RPBE//r²SCAN+rVV10 predicts that the reaction N-TaCl4* + NH3 → N-TaCl3(NH2)* + HCl (co-reactant's ligand exchange; following N-H* + TaCl5 → N-TaCl4* + HCl; the grafted Ta is bonded to one N of the surface; one surface proton has also moved) on β-Si3N4 (0001) surface with NH2 and NH densities of 6.0 and 6.0 nm⁻², respectively (1.50 nm² surface cell) (remark: r2SCAN+rVV10 missed its lab check on barriers; the saddle may be that of another motion) has a kinetic barrier, largest minimum-to-TS energy rise of 1.10 eV and a ΔE_TS with reactants at infinite separation as reference of 0.70 eV.
RPBE//r²SCAN+rVV10 predicts that the reaction O-AlMeCl* + H2 → O-AlHCl* + CH4 (co-reactant's ligand exchange; following O-H* + AlMe2Cl → O-AlMeCl* + CH4; the grafted Al is bonded to one O and one OH of the surface) on α-cristobalite SiO2(101) surface with 4.9 single silanol groups/nm² (1.63 nm² supercell) (remark: r2SCAN+rVV10 missed its lab check on barriers) has an E_a (from the adsorbed state) of 1.94 eV, a saddle-point energy relative to the reactant asymptote of 1.98 eV, an E_a,rev (from adsorbed products) of 2.20 eV and an overall barrier height including desorption, max(E_j − E_i) over all states i and later states j of 1.98 eV.
RPBE//r²SCAN+rVV10 predicts that the reaction O-H* + (O)2Zr(NEtMe)2* → (O)3Zr(NEtMe)* + HNEtMe (later ligand exchange; following O-H* + Zr(NEtMe)4 → O-Zr(NEtMe)3* + HNEtMe and then O-H* + O-Zr(NEtMe)3* → (O)2Zr(NEtMe)2* + HNEtMe; the grafted Zr is bonded to two O and one OH of the surface) on hydroxylated α-Al2O3(0001), with 15.3 bridging OH per nm² (1.37 nm² supercell) (remark: r2SCAN+rVV10 missed its lab check on barriers) has an E_a of 0.13 eV, an E_a,rev (from adsorbed products) of 0.79 eV and an overall barrier height including desorption, max(E_j − E_i) over all states i and later states j of 0.13 eV.
HSE06-D3(BJ)//r²SCAN+rVV10 with a ωB97M-V cluster correction predicts that the etch step F(g) → F (on the site's own Si), with the surface's Ge-Si (the named bond) parted (the first reaction of F• near the Si-Ge back bond of (*Ge)2(*SiF)SiF; Ge in place of two of the site's Si neighbours) on Si(100)-(2×1), with one F on each dimer atom (1.18 nm² cell) (remark: r2SCAN+rVV10 missed its lab check on barriers; a barrierless path may exist; a lower path may exist; another bond may react more easily; semilocal DFT tends to lower or remove radicals' barriers; the etchant has already bound at the start; the path was followed in a higher electronic state; the saddle may be that of another motion) has an activation barrier relative to the initial state of 0.29 eV and a saddle-point energy relative to the separated reactants of -2.14 eV.
HSE06-D3(BJ)//r²SCAN+rVV10 gives the reaction AsH2* + H* → AsH* + H2(g) (elimination from an adsorbed fragment; the group's H leaves with the other site's H) at two bonded surface atoms (Ge-AsH2 and Ge-H) on otherwise hydrogen-covered (110) surface of silicon (1.25 nm² supercell) (remark: not checked against measurements) an E_a of 1.85 eV and an overall barrier height including desorption, max(E_j − E_i) over all states i and later states j of 1.85 eV.
HSE06-D3(BJ)//r²SCAN+rVV10 with a ωB97M-V cluster correction predicts that the etch step (*Ge)SiH2Cl + HCl(g) → *GeH + SiH2Cl2(g) (HCl breaking the last Si-Ge back bond) on H-terminated Ge(111) (one H per surface Ge atom) (1.25 nm² surface cell) (remark: r2SCAN+rVV10 missed its lab check on barriers) has an energy barrier from the adsorbed reactants to the transition state of 1.66 eV, a saddle-point energy relative to the separated-reactant asymptote of 1.45 eV and a reverse barrier height measured from the adsorbed product state of 2.19 eV.
r²SCAN+rVV10 gives the reaction TiCl4 → TiCl3* + Cl* (dissociative adsorption) on Al(111) surface, no adsorbates or surface termination groups (1.10 nm² surface cell) (remark: this method missed its lab check on barriers; a structure isn't fully relaxed) an activation barrier from the adsorbed state of 0.24 eV, a ΔE_TS with reactants at infinite separation as reference of -0.91 eV, a ΔE‡_rev of 0.05 eV and an overall energy barrier (largest rise from any state to a later one) of 0.24 eV.
RPBE//r²SCAN+rVV10 predicts that the etch step CF4(g) → CF3 (on 1 O) + F (on 1 Sn) (CF4 breaking its C-F bond) on bare SnO2 rutile (110) (1.29 nm² surface cell) (remark: not checked against measurements; sensitive to the slab's thickness) has an energy barrier from the adsorbed reactants to the transition state of 1.94 eV, a saddle-point energy relative to the separated-reactant asymptote of 2.14 eV, a backward activation energy E_a,b of 3.06 eV and an overall energy barrier (largest rise from any state to a later one) of 2.14 eV.
ωB97M-V//r²SCAN+rVV10 predicts that the reaction NH3 → NH2* + H* (dissociative adsorption) on bare InP(110) surface (1.47 nm² surface cell) (remark: r2SCAN+rVV10 missed its lab check on barriers) has an activation barrier from the adsorbed state of 2.12 eV, a ΔE_TS with reactants at infinite separation as reference of 0.86 eV and a ΔE‡_rev of 0.27 eV.
RPBE//r²SCAN+rVV10 gives the reaction OH* + tBuOH → OtBu* + H2O (surface group's replacement) on OH-terminated anatase TiO2(001) with 4.7 terminal OH groups per nm² (1.28 nm² surface cell) (remark: not checked against measurements) an activation barrier from the adsorbed state of 1.04 eV, a ΔE_TS with reactants at infinite separation as reference of 0.76 eV, an activation energy of the reverse reaction starting from the adsorbed products of 0.17 eV and an energetic span δE, max(E_j − E_i) with state j after state i, desorption included of 1.04 eV.
ωB97M-V//r²SCAN+rVV10 predicts that the reaction CH3* + H* → CH2* + H2(g) (elimination from an adsorbed fragment; the group's H leaves with the other site's H) at the two atoms of one dimer (Si-CH3 and Si-H) on otherwise H-terminated 3C-SiC(001)-(2×1) surface (1.52 nm² surface cell) (remark: not checked against measurements; a spin crossing wasn't calculated) has an activation energy E_a of 4.05 eV and an activation energy of the reverse reaction starting from the adsorbed products of 0.33 eV.
HSE06-D3(BJ)//r²SCAN+rVV10 gives the reaction O-H* + Si2Cl6 → O-Si(SiCl3)Cl2* + HCl (first ligand exchange; SiCl3 = trichlorosilyl) on bixbyite In2O3(111) with a bridging hydroxyl coverage of 3.4 OH/nm² (1.78 nm² surface cell) (remark: r2SCAN+rVV10 missed its lab check on barriers; a more strongly bound state lies off this path; other bonds change too) an activation barrier from the adsorbed state of 0.43 eV.